Simulation summary

1. Zr3NbO in P4/mbm: r2SCAN heat of formation -1.14 eV/atom
2. KCaBi in P4/nmm, no. 129: HSE06 heat of formation -0.81 eV/atom
3. RuIr2 in P-3m1, no. 164: r2SCAN heat of formation -0.02 eV/atom
4. Hf2Zr2O in C2/m, no. 12: PBEsol heat of formation -1.15 eV/atom
5. Cd4BeSe5 in I-4: r2SCAN heat of formation -0.78 eV/atom
6. ScInS3 in R3m, no. 160: r²SCAN+rVV10 heat of formation -1.44 eV/atom
7. La3Au3Sb4 in I-43d: HSE06 heat of formation -1.10 eV/atom
8. GdTiTaO6 in P312, no. 149: HSE06 heat of formation -3.28 eV/atom
9. Ca3Au in Pnma, no. 62: r2SCAN heat of formation -0.50 eV/atom
10. ordered CdSe0.75S0.25 in Pmn21, no. 31: r²SCAN+rVV10 heat of formation -0.74 eV/atom
11. MnFeCo2 in Fm-3m, no. 225: r2SCAN heat of formation -0.20 eV/atom
12. LiNbO3-type ZnSnO3: PBEsol heat of formation -1.60 eV/atom
13. GaSnBi in I4mm, no. 107: r²SCAN+rVV10 heat of formation 0.18 eV/atom
14. BeGeAs2 in I-42d: r²SCAN+rVV10 heat of formation -0.24 eV/atom
15. Na2Zn2Se3 in C2/c, no. 15: HSE06 heat of formation -1.01 eV/atom
16. La3Au3Bi4 in I-43d, no. 220: r²SCAN+rVV10 heat of formation -0.95 eV/atom
17. shandite Rh3Sn2S2 in R-3m: r²SCAN+rVV10 heat of formation -0.57 eV/atom
18. ScNb2O6 in P21/c, no. 14: r²SCAN0 heat of formation -3.19 eV/atom
19. NbNi5Cu2 in I4/mmm, no. 139: r2SCAN heat of formation 0.06 eV/atom
20. SrZnO2 in Pnma, no. 62: r²SCAN+rVV10 heat of formation -2.38 eV/atom
21. monoclinic SrNb2O6: r²SCANh heat of formation -3.14 eV/atom
22. CuMg2InSe4 in I-42m, no. 121: r²SCAN+rVV10 heat of formation -0.98 eV/atom
23. CaPb3Se4 in Pm-3m, no. 221: r²SCAN+rVV10 heat of formation -1.07 eV/atom
24. ordered CuGaTe0.5Se1.5 in C2, no. 5: r²SCAN+rVV10 heat of formation -0.49 eV/atom
25. Sr2Rh2Cu15 in R-3m, no. 166: r2SCAN heat of formation -0.04 eV/atom
26. AgCu2PS4 in Pmn21: r2SCAN heat of formation -0.34 eV/atom
27. K3NbO(AsO4)2 in Pnma, no. 62: r²SCANh heat of formation -2.07 eV/atom
28. BaSrZr2O6 in Cmmm: r2SCAN heat of formation -3.57 eV/atom
29. Cd3(AsO4)2 in P21/c, no. 14: r²SCAN+rVV10 heat of formation -1.47 eV/atom [measured: Cd3(AsO4)2 (phase not stated): formation enthalpy = -1934.3 kJ/mol (298.15 K)]
30. bixbyite In2O3 in Ia-3: r²SCANh heat of formation -1.85 eV/atom [measured: formation enthalpy = -907.1 kJ/mol (298 K)]
31. Ga4SnSb2Te in I-42m, no. 121: r²SCAN+rVV10 heat of formation -0.19 eV/atom
32. KPd2Pb2 in C2/m, no. 12: r2SCAN heat of formation -0.32 eV/atom